tetragonal Cu$_{3}$AuPd$_{2}$ [P4/mmm], Fe$_{\mathrm{Pd}}$, 1 of 8 replaced | DFT (PBEsol) | energy of substitution: 1.11 eV
Al6P5Sb [P3m1], Si substituting for P (site 5 of 5), 1 in 15 | SevenNet-l3i5 (machine-learned potential) | energy of substitution: 1.94 eV
orthorhombic GaPbBO$_{4}$ [Pnma], Ge$_{\mathrm{Ga}}$, 1 of 4 replaced | DFT (r2SCAN) | energy of substitution: 2.26 eV
triclinic RuSi$_{4}$P$_{4}$ [P1], Pb$_{\mathrm{Si}}$ (site 2 of 4), 1 of 16 replaced | MS-PBEl (remark: doubtful: it includes the strain energy of another functional's geometry) | energy of substitution: 1.87 eV
Mg4STe3 [Pmm2], P substituting for S, 1 in 4 | BLYP (remark: doubtful: it includes the strain energy of another functional's geometry) | energy of substitution: 2.72 eV
monoclinic tungsten monoboride [C2/c], Pt$_{\mathrm{W}}$, 1 of 14 replaced | vdW-DF-cx (remark: doubtful: it includes the strain energy of another functional's geometry) | energy of substitution: 1.87 eV
tetragonal TiHf$_{2}$Mg$_{2}$ [I4/mmm], Li$_{\mathrm{Mg}}$, 1 of 10 replaced | hybrid DFT (HSE06) | energy of substitution: 0.23 eV
rhombohedral Sn$_{6}$InCuAu$_{4}$ [R3], Pt$_{\mathrm{Au}}$ (site 1 of 4), 1 of 8 replaced | DFT (r2SCAN) | energy of substitution: -1.01 eV
tetragonal ZnCo$_{2}$Ge [P4/mmm], Ni$_{\mathrm{Co}}$, 1 of 16 replaced | MACE-MPA-0 (machine-learned potential) | energy of substitution: -0.12 eV
monoclinic CuSO$_{3}$ [C2/m], Se$_{\mathrm{O}}$ (2-fold site), 1 of 18 replaced | r2SCAN+D3(BJ) | energy of substitution: 2.59 eV
Sc4As2SeS [P2/m], Cl substituting for S, 1 in 4 | hybrid DFT (HSE06) (remark: doubtful: it includes the strain energy of another functional's geometry) | energy of substitution: 1.51 eV
Ga5As3Se3 [Pmm2], Hg substituting for Ga (next to 3 As and 1 Se), 1 in 30 | DFT (r2SCAN) | energy of substitution: 1.75 eV
triclinic MoNa$_{4}$N$_{2}$O$_{2}$ [P$\bar{1}$], Cl$_{\mathrm{O}}$ (4-fold site), 1 of 8 replaced | DFT (r2SCAN) | energy of substitution: 2.54 eV
L12 SnPd$_{3}$ [Pm$\bar{3}$m], Ir$_{\mathrm{Pd}}$, 1 of 24 replaced | DFT (PBEsol) | energy of substitution: 1.18 eV
corundum-type titanium sesquioxide, Si$_{\mathrm{O}}$, 1 of 24 replaced | hybrid DFT (HSE06) | energy of substitution: 9.72 eV
trigonal MoNb$_{2}$CN$_{2}$ [P3m1], Sb$_{\mathrm{Nb}}$ (next to 3 C and 3 N), 1 of 8 replaced | r2SCAN+rVV10+SOC | energy of substitution: 5.31 eV
orthorhombic selenium(IV) oxide [Pmc2$_{1}$], P$_{\mathrm{Se}}$ (site 2 of 2), 1 of 8 replaced | r2SCAN+D3(BJ) | energy of substitution: -2.16 eV
tetragonal Nb$_{3}$Si$_{2}$ [P4/mbm], Zn$_{\mathrm{Nb}}$ (6-fold site), 1 of 18 replaced | r2SCAN+SOC | energy of substitution: 2.58 eV
trigonal AlGa$_{2}$InP$_{4}$ [P3m1], Tl$_{\mathrm{In}}$, 1 of 4 replaced | DFT (PBEsol) | energy of substitution: 0.96 eV
Pd7Sn [Fm-3m], Al substituting for Sn, 1 in 4 | DFT-LDA (remark: doubtful: it includes the strain energy of another functional's geometry) | energy of substitution: -0.51 eV
tetragonal Au$_{6}$NiMg [P4/mmm], Al$_{\mathrm{Mg}}$, 1 of 4 replaced | DFT (PBEsol) | energy of substitution: 0.62 eV
tetragonal CoCr$_{2}$ [I4/mmm], Al$_{\mathrm{Co}}$, 1 of 9 replaced | DFT-LDA (remark: doubtful: it includes the strain energy of another functional's geometry) | energy of substitution: 0.09 eV
tetragonal PbTiO3 [P4mm], Lu substituting for Ti, 1 in 8 | DFT (r2SCAN) | energy of substitution: 1.55 eV
rhombohedral MoW$_{4}$Ta$_{2}$ [R$\bar{3}$m], Mn$_{\mathrm{W}}$ (next to 3 Mo, 4 Ta and 7 W), 1 of 16 replaced | DFT (r2SCAN) | energy of substitution: 0.77 eV